DFT results

Crystal & Space group & Functional & Remark & Calculated band gap E_g [eV] \\
\hline
AgPtSmSn₂ & P4/nmm & r2SCAN & 4f levels left out & 0.00 \\
ScBO₃ (scandium borate) & C2/c & GW (G₀W₀@r2SCAN) & - & 7.32 \\